{"formula": "palladium nickel telluride PdNiTe4", "sg": "P2/m", "xc": "GGA-PBE", "near-Fermi-level density of states (DOS, window half-width ≈ 0.4 eV) [states/eV per atom]": 0.506}
{"formula": "lithium copper antimonide LiCuSb", "sg": "P63mc", "xc": "PBE+D3(BJ)", "near-Fermi-level density of states (DOS, window half-width ≈ 0.4 eV) [states/eV per atom]": 0.346}
{"formula": "barium nickel arsenide BaNi2As2", "sg": "C2/m", "xc": "revPBE", "near-Fermi-level density of states (DOS, window half-width ≈ 0.4 eV) [states/eV per atom]": 0.689}
{"formula": "copper telluride Cu3Te2", "sg": "P4mm", "xc": "GGA-PBE", "near-Fermi-level density of states (DOS, window half-width ≈ 0.4 eV) [states/eV per atom]": 0.428}
{"formula": "Co4AgAuZn2", "sg": "P2/m", "case": "1 + 1 superlattice", "xc": "GGA-PBE", "near-Fermi-level density of states (DOS, window half-width ≈ 0.4 eV) [states/eV per atom]": 0.917, "near-E_F spin polarization [%]": -64.45, "max. atomic spin moment m_s [Bohr magnetons]": 1.630}
{"formula": "platinum nickel palladium silicide Pt2NiPdSi2", "sg": "P-4m2", "case": "1 + 1 superlattice", "xc": "rSCAN", "near-Fermi-level density of states (DOS, window half-width ≈ 0.4 eV) [states/eV per atom]": 0.410}
{"formula": "manganese platinum telluride MnPtTe2", "sg": "Pmma", "xc": "GGA-PBEsol", "near-Fermi-level density of states (DOS, window half-width ≈ 0.4 eV) [states/eV per atom]": 0.721, "near-E_F spin polarization [%]": -18.73, "max. atomic spin moment m_s [Bohr magnetons]": 3.134}
{"formula": "copper aluminum indium oxide Cu2AlInO4", "sg": "P3m1", "case": "1 + 1 superlattice", "xc": "GGA-PBE", "near-Fermi-level density of states (DOS, window half-width ≈ 0.4 eV) [states/eV per atom]": 0.506, "near-E_F spin polarization [%]": -12.01, "max. atomic spin moment m_s [Bohr magnetons]": 0.376}
{"formula": "InAlNSb", "sg": "P3m1", "xc": "GGA-PBEsol", "near-Fermi-level density of states (DOS, window half-width ≈ 0.4 eV) [states/eV per atom]": 0.236}
{"formula": "Mg6O4SeS", "sg": "P-3m1", "case": "1 + 1 superlattice", "xc": "LDA (VWN)", "near-Fermi-level density of states (DOS, window half-width ≈ 0.4 eV) [states/eV per atom]": 0.046}
{"formula": "bismuth antimonide (BiSb)", "sg": "P21/m", "case": "4 + 4 superlattice", "xc": "r²SCAN", "remark": "doubtful: differences from other cells or methods may come from unequal k-meshes, smearings or other settings", "near-Fermi-level density of states (DOS, window half-width ≈ 0.4 eV) [states/eV per atom]": 0.152}
{"formula": "TiGaAl2Sb2As2", "sg": "P-4m2", "case": "2 + 2 superlattice", "xc": "GGA-PBE", "remark": "doubtful", "near-Fermi-level density of states (DOS, window half-width ≈ 0.4 eV) [states/eV per atom]": 0.404, "near-E_F spin polarization [%]": 77.86}
{"formula": "HfCoNi intermetallic", "sg": "P-4m2", "case": "2 + 2 superlattice", "xc": "GGA-PBE", "near-Fermi-level density of states (DOS, window half-width ≈ 0.4 eV) [states/eV per atom]": 1.045, "near-E_F spin polarization [%]": -22.01, "max. atomic spin moment m_s [Bohr magnetons]": 0.565}
{"formula": "hcp magnesium metal", "sg": "P63/mmc", "xc": "LDA", "near-Fermi-level density of states (DOS, window half-width ≈ 0.4 eV) [states/eV per atom]": 0.413}
{"formula": "MnCoNi", "sg": "I4mm", "xc": "LDA", "remark": "doubtful", "near-Fermi-level density of states (DOS, window half-width ≈ 0.4 eV) [states/eV per atom]": 1.456}
{"formula": "niobium titanium molybdenum nitride Nb2TiMoN4", "sg": "P-3m1", "case": "1 + 1 superlattice", "xc": "GGA-PBE", "near-Fermi-level density of states (DOS, window half-width ≈ 0.4 eV) [states/eV per atom]": 0.485}